Simulation summary

* trigonal Si3N4 (P31c, #159), α-Si3N4-type, uniaxial tension along [0001], other stresses relaxed: DFT (r2SCAN) Si-N bond length (most elongated bond of this type) under a tensile strain of 12.5% 1.833 Å, Si-N bond length (most elongated bond of this type) under a tensile strain of 15% 1.858 Å, Si-N bond length (most elongated bond of this type) under a tensile strain of 17.5% 1.887 Å, Si-N bond length (most elongated bond of this type) under a tensile strain of 20% 1.918 Å, Si-N bond length (most elongated bond of this type) under a tensile strain of 22.5% 1.956 Å, Si-N bond length (most elongated bond of this type) under a tensile strain of 25% 2.021 Å